[HSE] wurtzite GaN, As–vacancy defect pair (As_N–V_Ga) (remark: As_N–v_Ga can rearrange into a lower defect): binding energy Eb for As_N^× + V_Ga′ -> (As_N–V_Ga)′ (energy cost of separating the pair) = 3.30 eV, binding energy Eb for As_N^× + V_Ga′′ -> (As_N–V_Ga)′′ (energy cost of separating the pair) = 2.62 eV, binding energy Eb for As_N^× + V_Ga′′′ -> (As_N–V_Ga)′′′ (energy cost of separating the pair) = 1.82 eV
[r2SCAN+rVV10] La2C (R-3m): NN La–C separation = 2.59 Å
[r2SCAN+U on a learned potential's paths] MoLaO4 (C2/c), migration of the O vacancy, ion charge: -2, path: the easiest: diffusion barrier = 0.50 eV
[r2SCAN+rVV10 with HSE06 band edges] ordered ZnTe0.75Se0.25 (P-43m), native Se interstitial, Δμ at the growth limit of lowest defect ΔHf: midgap formation energy = 2.14 eV